According to r²SCAN shifted to the HSE06 gap, RaSrInSbO₆ (space group #216) has an α at 589 nm (direct transitions only) of 0.00 per μm and a photovoltaic efficiency limit of a 0.5 μm film from direct optical transitions of 3.1 %.

According to r²SCAN+rVV10 shifted to the HSE06 gap, NaAu3TiSe4 (space group P-43m) has an α at 589 nm (direct transitions only) of 6.7 per μm and a photovoltaic efficiency limit of a 0.5 μm film from direct optical transitions of 18.3 %.

At the r²SCAN+rVV10 shifted to the HSE06 gap level, cubic double perovskite Cs₂BiCuBr₆ shows an α at 589 nm (direct transitions only) of 0.00 per μm and a photovoltaic efficiency limit of a 0.5 μm film from direct optical transitions of 3.3 %.

At the r²SCAN+rVV10 shifted to the HSE06 gap level, AlTi₄Te₈ (space group #216) shows an α at 589 nm (direct transitions only) of 30 per μm and a photovoltaic efficiency limit of a 0.5 μm film from direct optical transitions of 17.2 %.

At the r²SCAN shifted to the HSE06 gap level, V₄SiSe₄S₄ (space group #216) shows an α at 589 nm (direct transitions only) of 14 per μm and a photovoltaic efficiency limit of a 0.5 μm film from direct optical transitions of 29.1 %.

According to r²SCAN+rVV10 shifted to the HSE06 gap, K₂HgPo (space group #225) has an α at 589 nm (direct transitions only) of 0.68 per μm and a photovoltaic efficiency limit of a 0.5 μm film from direct optical transitions of 19.0 %.

At the r²SCAN shifted to the HSE06 gap level, AlCr₅S₈ (space group #216) shows an α at 589 nm (direct transitions only) of 48 per μm and a photovoltaic efficiency limit of a 0.5 μm film from direct optical transitions of 22.9 %.

At the r²SCAN shifted to the HSE06 gap level, germanium shows an α at 589 nm (direct transitions only) of 14 per μm and a photovoltaic efficiency limit of a 0.5 μm film from direct optical transitions of 22.6 %.

At the r²SCAN shifted to the HSE06 gap level, lanthanum trihydride (space group #225) shows an α at 589 nm (direct transitions only) of 12 per μm and a photovoltaic efficiency limit of a 0.5 μm film from direct optical transitions of 2.6 %.

At the r²SCAN shifted to the HSE06 gap level, Rb₂SrPuO₆ (space group #225) shows an α at 589 nm (direct transitions only) of 0.00 per μm and a photovoltaic efficiency limit of a 0.5 μm film from direct optical transitions of 2.4 %.

At the r²SCAN shifted to the HSE06 gap level, Ru₂ZrSi (space group #225) shows an α at 589 nm (direct transitions only) of 35 per μm and a photovoltaic efficiency limit of a 0.5 μm film from direct optical transitions of 28.0 %.

At the r²SCAN shifted to the HSE06 gap level, ZnNiCr4S8 (space group F-43m) shows an α at 589 nm (direct transitions only) of 21 per μm and a photovoltaic efficiency limit of a 0.5 μm film from direct optical transitions of 18.8 %.

At the r²SCAN shifted to the HSE06 gap level, Lu₃Au₃Sb₄ (space group #220) shows an α at 589 nm (direct transitions only) of 68 per μm and a photovoltaic efficiency limit of a 0.5 μm film from direct optical transitions of 23.6 %.

At the r²SCAN shifted to the HSE06 gap level, Cs2NiCdH6 (space group Fm-3m) shows an α at 589 nm (direct transitions only) of 0.00 per μm and a photovoltaic efficiency limit of a 0.5 μm film from direct optical transitions of 15.3 %.

According to r²SCAN shifted to the HSE06 gap, CeRhTe (space group #216) has an α at 589 nm (direct transitions only) of 13 per μm and a photovoltaic efficiency limit of a 0.5 μm film from direct optical transitions of 24.9 %.

At the r²SCAN+rVV10 shifted to the HSE06 gap level, Cs₄Ca₃InCl₁₂ (space group #229) shows an α at 589 nm (direct transitions only) of 0.00 per μm and a photovoltaic efficiency limit of a 0.5 μm film from direct optical transitions of 2.6 %.

At the r²SCAN+rVV10 shifted to the HSE06 gap level, AlSb (space group F-43m) shows an α at 589 nm (direct transitions only) of 0.00 per μm and a photovoltaic efficiency limit of a 0.5 μm film from direct optical transitions of 10.1 %.

At the r²SCAN+rVV10 shifted to the HSE06 gap level, ZnIr₂Te₄ (space group #227) shows an α at 589 nm (direct transitions only) of 17 per μm and a photovoltaic efficiency limit of a 0.5 μm film from direct optical transitions of 21.5 %.

At the r²SCAN shifted to the HSE06 gap level, TiTcRhGe (space group F-43m) shows an α at 589 nm (direct transitions only) of 28 per μm and a photovoltaic efficiency limit of a 0.5 μm film from direct optical transitions of 19.0 %.

According to r²SCAN+rVV10 shifted to the HSE06 gap, FrPaTe₃ (space group #221) has an α at 589 nm (direct transitions only) of 19 per μm and a photovoltaic efficiency limit of a 0.5 μm film from direct optical transitions of 27.1 %.

At the r²SCAN shifted to the HSE06 gap level, Ba₂CaCrO₆ (space group #225) shows an α at 589 nm (direct transitions only) of 2.2 per μm and a photovoltaic efficiency limit of a 0.5 μm film from direct optical transitions of 21.9 %.

According to r²SCAN+U shifted to the HSE06 gap, Tl₂NiInF₆ (space group #225) has an α at 589 nm (direct transitions only) of 0.00 per μm and a photovoltaic efficiency limit of a 0.5 μm film from direct optical transitions of 4.0 %.

At the r²SCAN+rVV10 shifted to the HSE06 gap level, FrK₂Sb (space group #225) shows an α at 589 nm (direct transitions only) of 14 per μm and a photovoltaic efficiency limit of a 0.5 μm film from direct optical transitions of 31.1 %.

According to r²SCAN shifted to the HSE06 gap, LiGdPtSn (space group #216) has an α at 589 nm (direct transitions only) of 42 per μm and a photovoltaic efficiency limit of a 0.5 μm film from direct optical transitions of 18.4 %.